Computed values

formula & symmetry & system & functional & avg. in-plane stress (+ = tension) [GPa] \\
\hline
HgAgSI & No. 51 & (001) plane strained biaxially by +2.4%, remaining dimensions unchanged & SCAN & 1.361 \\
Co6PdPt5 & No. 71 & +2.4% equibiaxial strain in (001) & EAM (force field) & 4.383 \\